Simulation summary

Formula & Space group & Case & Theory & Remark & Result \\
\hline
AgCrTe₂ & R3̄m & (112̄0) face, 7.9 Å film & r2SCAN+rVV10 & - & max. atomic spin moment ms 3.494 Bohr magnetons \\
CsCl-type cobalt monosilicide & - & - & PBEsol & - & density of states within about 0.4 eV of the Fermi energy 0.690 states/eV per atom; spin polarization P close to the Fermi level -36.44 %; max. atomic spin moment ms 0.502 Bohr magnetons \\
NiAl2O4 & I41/amd & Co substituting for Ni, 1 in 4 & r2SCAN & - & density of states within about 0.4 eV of the Fermi energy 0.357 states/eV per atom; spin polarization P close to the Fermi level -100 %; total spin magnetic moment of the cell 9 Bohr magnetons; max. atomic spin moment ms 2.644 Bohr magnetons \\
Nb₂W₂Mo & Fmm2 & (110) face, 5.2 Å film & HISS & - & calculated band gap 0.00 eV \\
In₆Te₂Se₃S & P3m1 & lead substituting for indium (site 6 of 6), 1 in 18 & HSE06+D3(BJ) & doubtful: the k-mesh, or the interpolation on it, may be too coarse & calculated largest energy gap near the Fermi level 0.591 eV; total spin magnetic moment of the cell 1 Bohr magnetons; max. atomic spin moment ms 0.180 Bohr magnetons \\
V₂WFe & Fm3̄m & (110) face, 10.4 Å film & r2SCAN & doubtful & WF 4.72 eV \\
Ba3Ru4Ga4 & I-42m & neutral O interstitial, 33-atom cell, from the pure elements & PBEsol & - & ΔEf -2.62 eV \\
Sr₄IrAu & P4/mmm & (101) face, 8.5 Å film & HSE06 & doubtful: it includes the strain energy of another functional's geometry & surface formation energy 0.38 J m-2 \\